DFT results

formula	space group	system	theory	remark	result
Ge7Si3Sn2	P3m1, #156	-	GGA-PBEsol	-	energy of formation 0.1 eV/atom
C54 titanium disilicide	-	uniaxial strain ε = -1.2% along [100]	HSE06	-	density of states within about 0.2 eV of the Fermi level 0.288 states/eV per atom; energy relative to the unstrained cell 1.933 meV/atom; uniaxial stress, positive in tension -3.797 GPa
CdK2S4Sn	I-42m, #121	at 6 GPa	SevenNet-l3i5 (machine-learned potential)	-	volume 22 Å³/atom
BaBiHgRb	F-43m, #216	-	GGA-PBEsol	-	theoretical band gap 0.6 eV
CdSe2Zn	P-4m2, #115	-	r²SCAN	-	lowest optical phonon at the zone centre (negative if imaginary) 37.53 cm⁻¹
B3 beryllium sulfide	-	-	PET-OMat-S (machine-learned potential)	-	volume 15 Å³/atom
CuGaNiSr	R3m, #160	-	r2SCAN+rVV10	-	energy of formation -0.3 eV/atom
As4Ge2HgMg	I-4, #82	uniaxial strain ε = +2.4% along [001]	r²SCAN	-	lattice constant a 5.914 Å; lattice constant c 11.51 Å; density 5.526 g/cm³; mean distance to the nearest neighbour 2.496 Å; shortest distance from As to its first shell of neighbours 2.450 Å; longest distance from As to its first shell of neighbours 2.654 Å
InSiSrZn2	I4mm, #107	-	GGA-PBEsol	-	bulk modulus 61 GPa
tetragonal platinum(II) oxide	-	-	B1WC	-	theoretical smallest direct gap 0.738 eV
PdV5	Cmmm, #65	uniaxial strain ε = -1.5% along [001]	GGA-PBEsol	-	volume 13 Å³/atom
CSiTi2	P4/mmm, #123	-	r²SCAN	-	lattice constant a 3.340 Å; lattice constant c 4.765 Å; density 4.244 g/cm³; mean distance to the nearest neighbour 2.361 Å; shortest distance from C to its first shell of neighbours 2.361 Å; longest distance from C to its first shell of neighbours 2.383 Å
Ag2I4Pb	C2/m, #12	-	GGA-PBEsol	doubtful	hole mass (harmonic mean over directions) 2.248 m_e
HgPtTi	P4/nmm, #129	shear strain of +3.6% between the [100] and [001] directions	rMS-RPBEl	-	theoretical band gap 0.0 eV
Ba2TcH7	Cm	+6.75% shear strain between [001] and [010]	GGA-PBEsol	doubtful: the cell may not be fully relaxed; without LO-TO splitting	top optical phonon 1942 cm-1
Sc2TiN3	P-3m1	-	r2SCAN+SOC	-	volume 11 Å³/atom
GeSSe	P2/m, #10	in the unit cell of SiSeS	LDA (VWN)	-	density of states within about 0.2 eV of the Fermi level 0.203 states/eV per atom
TiRhP	F-43m	-	LDA	-	Poisson's ratio (Hill average) 0.352; longitudinal speed of sound in a polycrystal 6.562 km/s; transverse speed of sound in a polycrystal 3.132 km/s; elastic Debye temperature 424.1 K
Cu3LiNi8	P-3m1, #164	-	r2SCAN+rVV10	-	density of states within about 0.4 eV of the Fermi level 0.912 states/eV per atom; spin polarisation near the Fermi level -65.26 %; largest spin moment on one atom 0.675 μB; energy of mixing from Ni2Cu and Ni2Li in the P-3m1 structure -15.95 meV/atom
YScO4	Cm	-	LDA	-	hole mass (harmonic mean over directions) 1.876 m_e
face-centered cubic iridium	-	uniaxial strain ε = -0.75% along [111]	GFN1-xTB (tight binding)	-	energy relative to the unstrained cell 0.635 meV/atom; uniaxial stress, positive in tension -2.033 GPa
AgCdGaSe3	Cm, #8	-	PET-OMat-S (machine-learned potential)	without LO-TO splitting	top optical phonon 246 cm-1
Bi2CsF7	Cmmm, #65	at 2.5 GPa	MS0	-	theoretical band gap 3.9 eV
AsCa4ClTe2	I4/mmm, #139	-	BLYP	-	mean electronic relative permittivity 6.061; long-wavelength refractive index (mean over directions) 2.462